Calculated properties

Task: estimate the PBEsol result for monoclinic LaInSeS in Pm, #6 (using the LaAlSeS cell parameters).
Answer: lowest zone-center optical phonon frequency (negative if imaginary) 49.29 cm^-1